crystal & space group & case & functional & result \\
\hline
Mo2WRu3Ni6 & No. 12 & (001) in-plane biaxial strain of -2.4% & DFT (PBEsol) & volume 11.9 Å3/atom \\
Sc4GeSe2Te & P2/m & - & DFT-LDA & formation energy from the elements -1.46 eV/atom \\